Simulation summary

r2SCAN+rVV10//rev-vdW-DF2 run on H2O* → OH* + H* on Ru(0001) with 3.1 nm⁻² of preadsorbed N,N'-dimethylacetamidinate, 1.59 nm² cell, Me-amd: N,N'-dimethylacetamidinate (remark: the same calculation in rev-vdW-DF2 missed its lab check on clean surfaces' barriers; any barrier to entering the layer is left out) finished: energy of the transition state relative to the gas-phase reactant = -0.09 eV
PBEsol on HSE06 geometries run on 4H-CSi, Be substituting for Si paired with Al substituting for Si, 4H polytype, charge -1, spin 1, on the hexagonal site of Si and the hexagonal site of Si, about C1 symmetry, nucleus: Al with 4 C at 1.96 to 2.01 Å, part of the defect, 3.63 Å from the atom with the most spin (remark: the ground state is unsure) finished: quadrupole coupling eQVzz/h of ²⁷Al = 5.63 MHz, net spin on the atom (in its Voronoi cell) = 0.032 electrons
RPBE ΔSCF on r2SCAN+rVV10 geometries run on bare (100)-oriented copper surface, N atom (in H3N2; bonded to 2 H and N, and to Cu of the surface) of the adsorbed product of the step N2H4 → NHNH2* + H* (N2H4 dissociates at a bond to H), coverage = 0.99/nm2 (remark: not checked against measurements; the product may have lower forms) finished: core-level N 1s binding-energy shift (relative to N bonded to 2 H and N in gaseous N2H4, after adding the adsorbate-free surface's work function) = -1.21 eV
rev-vdW-DF2//r2SCAN+rVV10 run on glassy HfF4, ligand transfer F* + Al(C2H5)3 → C2H5* + AlF(C2H5)2, which hands C2H5 to a top Hf atom (originally bonded to 6 F), 1.39 nm² surface cell (remark: not checked against measurements; one site of one small amorphous model) finished: energy of the most strongly bound state found (relative to the separated reactants) = -1.53 eV, reaction energy (from the most strongly bound state found to the separated products) = 1.70 eV